Simulation summary

[PBEsol on r2SCAN+rVV10 geometries] m-HfO2 (010) slab in vacuum (P21/c, 8 cation layers), uncovered surfaces (remark: not checked against measurements): surface energy (mean of both faces) = 1.50 J/m2, energy relative to the bulk monoclinic (P21/c) phase = 307.8 meV per cation, magnitude of the difference between its faces' vacuum levels = 0.00 eV
[one-shot HSE06 on r2SCAN+rVV10 orbitals and geometries] isolated ZrO2(111) slab of 5 cation planes built from the cubic P-43m phase, at -3% biaxial strain, bare, held to its symmetry (remark: not checked against measurements; keeps its phase only while its symmetry is held): surface energy (mean of both faces, relative to the equally strained crystal) = 0.83 J/m2, energy relative to the bulk monoclinic (P21/c) phase without strain = 388.3 meV per cation
[one-shot HSE06 on r2SCAN+rVV10 orbitals and geometries] substrate-free Hf0.5Zr0.5O2 film with a thickness of 6 cation layers, cut parallel to the (001) plane of the polar Pca21 crystal, polar axis: c, ordering: alternate Hf/Zr planes, positive-face adsorbate: Cl⁻, negative-face adsorbate: H⁺, coverage: 1 of each per 26 Å² cell (remark: not checked against measurements): surface energy (mean of both faces, relative to the crystal and free HCl at 0 K) = 1.10 J/m2, energy relative to the bulk monoclinic (P21/c) phase and free HCl at 0 K = 369.7 meV per cation, energy of the crystal that it was cut from relative to the bulk monoclinic (P21/c) phase = 66.7 meV per cation
[r2SCAN+rVV10] a free-standing (100) film of 8 cation layers cut from anatase (I41/amd) TiO2, 2×1 cell, with 4 × (O replaced by NH) on each face per 72 Å² cell (remark: not checked against measurements): surface energy (mean of both faces, relative to the crystal and free NH3 and H2O at 0 K) = 1.79 J/m2, energy change from the bare film (per O replaced by NH, taking up NH3 and giving off H2O, negative if favorable) = 0.925 eV